Simulation summary

ZnC4H4Se4 [C2] by DFT-r2SCAN -> atomic volume 18.8 Å³ per atom
KLaTi₂O₆ [C2/m] by DFT-HSE06 -> atomic volume 16.8 Å³ per atom
Sc₂HfCu [P4/mmm] by DFT-r2SCAN -> atomic volume 20.1 Å³ per atom
RbIn₄I₅ [I4/m] by DFT-r2SCAN -> atomic volume 44.1 Å³ per atom
Pt₅Pd [Cmmm] by DFT-r2SCAN -> atomic volume 15.2 Å³ per atom
ordered Ta₀.₂₅Nb₀.₇₅As₀.₂₅P₀.₇₅ [Cm] by HSE03 -> atomic volume 16.1 Å³ per atom
TiSiO₄ [I4₁md] by SOGGA -> atomic volume 9.1 Å³ per atom
HfZrCoNi [Amm2], -1% biaxial strain in the (001) plane by DFT-r2SCAN -> atomic volume 15.9 Å³ per atom
SrCuH₃ [Cmc2₁], at 5 gigapascals by DFT-PBEsol -> atomic volume 10.8 Å³ per atom
AuSiP₂ [P-4m2] by PET-OMat-S (machine-learned potential) -> atomic volume 19.9 Å³ per atom
PtH₂Br₂ [Cmmm] by rVV10 -> atomic volume 18.3 Å³ per atom
AuAg₃ [I4/mmm], biaxial ε∥ = -1%, (001) plane by DFT-r2SCAN -> atomic volume 17.2 Å³ per atom